DFT results

amorphous InGaZnO4 of low density (5.53 g/cm³), H atom (of a hydroxyl; nearest O at 0.990 and 1.65 Å; its O has In at 2.10 Å (which has 5 O), In at 2.10 Å (6 O)) at interstitial H (charge +1; as a hydroxyl; nearest metals Ga at 2.5 Å, In at 2.7 Å, In at 2.7 Å, In at 2.8 Å and Zn at 3.1 Å)
functional: r²SCAN
remark: such values missed their lab check, which had only other elements; a learned potential made the glass
quadrupole coupling C_Q of ²H: 0.212 MHz
field-gradient asymmetry η: 0.04